Calculated properties

Task: estimate the hybrid DFT (HSE06) result for α′-Ag<sub>3</sub>In (+0.5% [111] uniaxial strain) (remark: doubtful: the k-mesh, or the interpolation on it, may be too coarse).
Answer: energy relative to the unstrained cell 0.186 meV/atom and uniaxial stress, positive in tension 0.621 GPa

Q: What does r²SCAN+D3(BJ)+SOC give for 3R-WS<sub>2</sub> ([11-20], [0001] shear strain component = +2.25%)?
A: The energy relative to the unstrained cell is 0.463 meV/atom and the shear stress is 0.366 GPa.

Task: estimate the DFT-PBEsol result for InGa3P3Sb in P3m1 (+1.6% biaxial strain in the (11-20) plane, other dimensions held).
Answer: energy relative to the unstrained cell 5.890 meV/atom and mean in-plane stress, positive in tension 2.465 GPa

Q: What does Stillinger-Weber (force field) give for 4H-ZnS in P6<sub>3</sub>mc, #186 (+2% [11-20] uniaxial strain)?
A: The energy relative to the unstrained cell is 1.430 meV/atom and the uniaxial stress, positive in tension is 1.241 GPa.

Task: estimate the Tersoff (force field) result for hexagonal SiGe in P-6m2, #187 (under biaxial strain of -0.5% in the (0001) plane).
Answer: energy relative to the unstrained cell 0.673 meV/atom and mean in-plane stress, positive in tension -1.020 GPa

Task: estimate the TPSS result for tetragonal SnSi<sub>7</sub> in P-4m2, #115 (+1% (001) biaxial strain, out-of-plane dimension fixed).
Answer: energy relative to the unstrained cell 2.448 meV/atom and mean in-plane stress, positive in tension 1.845 GPa

Task: estimate the DFT-PBEsol result for monoclinic RbTaSCl<sub>4</sub> in C2, #5 (under biaxial strain of +2% in the (010) plane).
Answer: energy relative to the unstrained cell 1.168 meV/atom and mean in-plane stress, positive in tension 0.329 GPa

Q: What does PET-MAD-S 1.6 (machine-learned potential) give for Na2LiAg3C6 in R32 (+1.5% uniaxial strain along [11-20])?
A: The energy relative to the unstrained cell is 0.095 meV/atom and the uniaxial stress, positive in tension is 0.165 GPa.

Task: estimate the MACE-MPA-0 (machine-learned potential) result for half-Heusler TiPtGe (under biaxial strain of +3% in the (110) plane).
Answer: energy relative to the unstrained cell 21.93 meV/atom and mean in-plane stress, positive in tension 6.162 GPa

Task: estimate the rVV10 result for trigonal HfMo<sub>2</sub>O<sub>8</sub> in P-3m1, #164 (under biaxial strain of -2.4% in the (0001) plane).
Answer: energy relative to the unstrained cell 6.355 meV/atom and mean in-plane stress, positive in tension -2.618 GPa

Task: estimate the SevenNet-0 (machine-learned potential) result for monoclinic PbCd<sub>2</sub>ZnSe<sub>4</sub> in Pm, #6 (under biaxial strain of -1.2% in the (001) plane).
Answer: energy relative to the unstrained cell 1.414 meV/atom and mean in-plane stress, positive in tension -0.628 GPa

Task: estimate the r²SCAN+rVV10 result for RbIn4I5 in I4/m (+2.25% biaxial strain in the (001) plane).
Answer: energy relative to the unstrained cell 5.535 meV/atom and mean in-plane stress, positive in tension 0.865 GPa

Task: estimate the DFT-PBEsol result for trigonal Rb<sub>2</sub>AgRhH<sub>6</sub> in P-3m1, #164 (under biaxial strain of -1.5% in the (0001) plane).
Answer: energy relative to the unstrained cell 1.054 meV/atom and mean in-plane stress, positive in tension -0.729 GPa

Q: What does DFT (LDA) give for SrCa2SSe2 in Immm (-3.6% biaxial strain in the (001) plane, other dimensions held)?
A: The energy relative to the unstrained cell is 30.98 meV/atom and the mean in-plane stress, positive in tension is -6.023 GPa.

Task: estimate the DFT (r2SCAN) result for tetragonal ScAl<sub>2</sub>N<sub>3</sub> in I-4m2, #119 (+1% [001] uniaxial strain).
Answer: energy relative to the unstrained cell 0.525 meV/atom and uniaxial stress, positive in tension 1.525 GPa

Q: What does r²SCAN+rVV10 give for rhombohedral GeSc<sub>2</sub>Te<sub>4</sub> in R-3m, #166 (under biaxial strain of +1% in the (0001) plane)?
A: The energy relative to the unstrained cell is 1.607 meV/atom and the mean in-plane stress, positive in tension is 0.870 GPa.